Computed values

formula, theory, remark, transition-state Si–I bond length for the bond being broken [Å], "ν_imag of the transition state (magnitude, slab frozen) [cm⁻¹]", net adsorbate charge at the transition state from Bader analysis [e], ZPVE correction to the forward barrier height [eV]
dissociation of SiHI₃* into SiHI₂* and I* on the Si-terminated HfSi(210) surface (lattice parameters b < c < a), rev-vdW-DF2, it probably has a faster way to split; further bonds break past the saddle, 3.42, 24, -0.95, -0.01